DFT results

a polar o-phase (Pca21) ZrO2 (100) film with 6 layers of metal ions and vacuum on both sides (polar axis c, 1×2 cell, bare, doped with 1 N for O and 1 F for O per 51 Å² cell, dopants in the middle layers) was studied in PBEsol on r2SCAN+rVV10 geometries (remark: not checked against measurements; the doped film is only metastable), where its solution energy (taking up HF and NH3 and giving off H2O) equals 1.762 eV per N and its magnitude of the change on doping in the vacuum-level step equals 0.12 eV.